Computed values

Calculations on Ta substituting for Ti in LiNbO3-type MgTiO3 (space group R3c) (1 in 8) with LAK (remark: doubtful: it includes the strain energy of another functional's geometry) yield a substitution energy of 1.44 eV.
With HISS, we obtain for a neutral Sc-site vacancy in MgSc2Ni (space group P4/mmm) (32-atom cell) a density of states within about 0.4 eV of the Fermi level of 0.484 states/eV per atom.
Calculations on LaRh4Hg (space group F-43m) with LDA (VWN) yield a density of states within about 0.4 eV of the Fermi level of 1.347 states/eV per atom.
With LDA, we obtain for a sheet of Hf2SnS4Se2 (space group Cm) (1 layer) a hole mass (harmonic mean over directions) of 0.316 m_e.